First-principles data

According to PBEsol ΔSCF on r2SCAN+rVV10 geometries, a surface Mo atom (bonded to 10 Mo, and to C and O of the adsorbate; 0.1 Å above the adsorbate-free surface's top heavy atom) beside intact adsorbed acetic acid on pristine Mo(110) (coverage 0.89 × 10¹⁴ cm⁻²) has a BE(Mo 3d5/2) relative to the Fermi edge with single-line experimental calibration of 227.77 eV and a Mo 3d5/2 chemical shift referenced to the substrate's own Mo 3d5/2 line of -0.12 eV.